{"formula": "AgInGeTe₄", "sg": "I-4, No. 82", "case": "evaluated at temperature T = 600 K", "xc": "r²SCAN+rVV10", "median free path of the heat carriers [nm]": 26, "median v_g (heat carriers) [km/s]": 1.5, "τ_median of heat-conducting phonons [ps]": 16}
{"formula": "SeS", "sg": "P1, No. 1", "case": "evaluated at temperature T = 300 K", "xc": "r²SCAN+rVV10", "median free path of the heat carriers [nm]": 9.0, "median v_g (heat carriers) [km/s]": 2.0, "τ_median of heat-conducting phonons [ps]": 4.2}
{"formula": "doubly ordered perovskite NaHoNiWO₆", "case": "evaluated at temperature T = 600 K", "xc": "r²SCAN+U", "median free path of the heat carriers [nm]": 24, "median v_g (heat carriers) [km/s]": 2.8, "τ_median of heat-conducting phonons [ps]": 7.5}
{"formula": "Ca3Al2N4", "sg": "Pnna", "case": "at 300 K", "xc": "r²SCAN", "median free path of the heat carriers [nm]": 14, "median v_g (heat carriers) [km/s]": 3.9, "τ_median of heat-conducting phonons [ps]": 3.7}
{"formula": "GaNbO4", "sg": "C2/m", "case": "at 300 K", "xc": "r²SCAN", "median free path of the heat carriers [nm]": 47, "median v_g (heat carriers) [km/s]": 3.3, "τ_median of heat-conducting phonons [ps]": 12}
{"formula": "ZnVO₃F", "sg": "P2₁/m, No. 11", "case": "evaluated at temperature T = 300 K", "xc": "r²SCAN", "median free path of the heat carriers [nm]": 1.6, "median v_g (heat carriers) [km/s]": 3.0, "τ_median of heat-conducting phonons [ps]": 0.59}
{"formula": "BaSr5S6", "sg": "C2/m", "case": "at 600 K", "xc": "r²SCAN+rVV10", "median free path of the heat carriers [nm]": 32, "median v_g (heat carriers) [km/s]": 2.5, "τ_median of heat-conducting phonons [ps]": 12}
{"formula": "LaAs₂P₃", "sg": "P2₁/m, No. 11", "case": "evaluated at temperature T = 600 K", "xc": "r²SCAN", "median free path of the heat carriers [nm]": 4.9, "median v_g (heat carriers) [km/s]": 2.2, "τ_median of heat-conducting phonons [ps]": 2.3}
{"formula": "Ag2NiRhF8", "sg": "P2/m", "case": "at 300 K", "xc": "r²SCAN+U", "median free path of the heat carriers [nm]": 3.6, "median v_g (heat carriers) [km/s]": 2.1, "τ_median of heat-conducting phonons [ps]": 1.7}
{"formula": "FeInF₆", "sg": "R-3, No. 148", "case": "evaluated at temperature T = 300 K", "xc": "r²SCAN+U", "median free path of the heat carriers [nm]": 17, "median v_g (heat carriers) [km/s]": 2.9, "τ_median of heat-conducting phonons [ps]": 5.7}
{"formula": "CoTaTe₂", "sg": "P3m1, No. 156", "case": "evaluated at temperature T = 300 K", "xc": "r²SCAN+rVV10", "median free path of the heat carriers [nm]": 95, "median v_g (heat carriers) [km/s]": 2.2, "τ_median of heat-conducting phonons [ps]": 30}
{"formula": "ordered Ge₀.₅Si₀.₅O₂", "sg": "P3₁21, No. 152", "case": "evaluated at temperature T = 300 K", "xc": "r²SCAN", "median free path of the heat carriers [nm]": 43, "median v_g (heat carriers) [km/s]": 3.1, "τ_median of heat-conducting phonons [ps]": 13}
{"formula": "Sr4FePtO8", "sg": "Cmmm", "case": "at 300 K", "xc": "r²SCAN+U", "median free path of the heat carriers [nm]": 21, "median v_g (heat carriers) [km/s]": 3.0, "τ_median of heat-conducting phonons [ps]": 7.3}
{"formula": "CdGeAsP", "sg": "I212121", "case": "at 300 K", "xc": "r²SCAN", "median free path of the heat carriers [nm]": 250, "median v_g (heat carriers) [km/s]": 2.3, "τ_median of heat-conducting phonons [ps]": 85}
{"formula": "Zn₂MnTeO₆", "sg": "C2/c, No. 15", "case": "evaluated at temperature T = 600 K", "xc": "r²SCAN+U", "median free path of the heat carriers [nm]": 45, "median v_g (heat carriers) [km/s]": 2.9, "τ_median of heat-conducting phonons [ps]": 11}
{"formula": "clinosafflorite (CoAs₂)", "case": "evaluated at temperature T = 300 K", "xc": "r²SCAN", "median free path of the heat carriers [nm]": 67, "median v_g (heat carriers) [km/s]": 3.0, "τ_median of heat-conducting phonons [ps]": 21}
{"formula": "Sr2Ga2O5", "sg": "Pbca", "case": "at 300 K", "xc": "r²SCAN", "median free path of the heat carriers [nm]": 42, "median v_g (heat carriers) [km/s]": 3.1, "τ_median of heat-conducting phonons [ps]": 11}
{"formula": "laitakarite (Bi4Se3)", "sg": "R-3m", "case": "at 300 K", "xc": "r²SCAN+rVV10", "median free path of the heat carriers [nm]": 17, "median v_g (heat carriers) [km/s]": 1.1, "τ_median of heat-conducting phonons [ps]": 17}
{"formula": "SnO", "sg": "Pmn2₁, No. 31", "case": "evaluated at temperature T = 300 K", "xc": "r²SCAN+rVV10", "median free path of the heat carriers [nm]": 120, "median v_g (heat carriers) [km/s]": 2.1, "τ_median of heat-conducting phonons [ps]": 48}
{"formula": "CdGaPS", "sg": "R3m", "case": "at 300 K", "xc": "r²SCAN", "median free path of the heat carriers [nm]": 130, "median v_g (heat carriers) [km/s]": 2.3, "τ_median of heat-conducting phonons [ps]": 56}
{"formula": "FeAlO₃", "sg": "Pna2₁, No. 33", "case": "evaluated at temperature T = 300 K", "xc": "r²SCAN+U", "median free path of the heat carriers [nm]": 40, "median v_g (heat carriers) [km/s]": 4.1, "τ_median of heat-conducting phonons [ps]": 9.4}
{"formula": "BaLaAlO₄", "sg": "P2₁2₁2₁, No. 19", "case": "evaluated at temperature T = 600 K", "xc": "r²SCAN", "median free path of the heat carriers [nm]": 11, "median v_g (heat carriers) [km/s]": 2.5, "τ_median of heat-conducting phonons [ps]": 3.3}
{"formula": "KNaSmNbO₅", "sg": "P4/nmm, No. 129", "case": "evaluated at temperature T = 300 K", "xc": "r²SCAN", "median free path of the heat carriers [nm]": 37, "median v_g (heat carriers) [km/s]": 2.5, "τ_median of heat-conducting phonons [ps]": 10}
{"formula": "HfTi2Pd4Sb4", "sg": "I-42m", "case": "at 300 K", "xc": "r²SCAN", "median free path of the heat carriers [nm]": 120, "median v_g (heat carriers) [km/s]": 2.2, "τ_median of heat-conducting phonons [ps]": 38}
{"formula": "TiMnCoSi", "sg": "F-43m, No. 216", "case": "evaluated at temperature T = 600 K", "xc": "r²SCAN", "median free path of the heat carriers [nm]": 18, "median v_g (heat carriers) [km/s]": 3.3, "τ_median of heat-conducting phonons [ps]": 6.6}
{"formula": "Cr2ReO6", "sg": "P42/mnm", "case": "at 300 K", "xc": "r²SCAN+U", "median free path of the heat carriers [nm]": 160, "median v_g (heat carriers) [km/s]": 3.9, "τ_median of heat-conducting phonons [ps]": 41}
{"formula": "BiGa₃(BO₃)₄", "sg": "R32, No. 155", "case": "evaluated at temperature T = 600 K", "xc": "r²SCAN", "median free path of the heat carriers [nm]": 7.3, "median v_g (heat carriers) [km/s]": 2.5, "τ_median of heat-conducting phonons [ps]": 3.6}
{"formula": "MgMo₂O₂(PO₄)₂", "sg": "P-1, No. 2", "case": "evaluated at temperature T = 300 K", "xc": "r²SCAN+U", "median free path of the heat carriers [nm]": 19, "median v_g (heat carriers) [km/s]": 3.5, "τ_median of heat-conducting phonons [ps]": 5.7}
{"formula": "2H-LaBr₂", "case": "evaluated at temperature T = 300 K", "xc": "r²SCAN+rVV10", "median free path of the heat carriers [nm]": 36, "median v_g (heat carriers) [km/s]": 1.7, "τ_median of heat-conducting phonons [ps]": 16}
{"formula": "FeIn₂TeO₈", "sg": "Cmmm, No. 65", "case": "evaluated at temperature T = 300 K", "xc": "r²SCAN+U", "median free path of the heat carriers [nm]": 28, "median v_g (heat carriers) [km/s]": 3.6, "τ_median of heat-conducting phonons [ps]": 6.9}
{"formula": "MgZnSeS", "sg": "R3m, No. 160", "case": "evaluated at temperature T = 300 K", "xc": "r²SCAN", "median free path of the heat carriers [nm]": 88, "median v_g (heat carriers) [km/s]": 2.5, "τ_median of heat-conducting phonons [ps]": 36}
{"formula": "Mg₂PdO₄", "sg": "Cmmm, No. 65", "case": "evaluated at temperature T = 600 K", "xc": "r²SCAN", "median free path of the heat carriers [nm]": 14, "median v_g (heat carriers) [km/s]": 3.9, "τ_median of heat-conducting phonons [ps]": 3.1}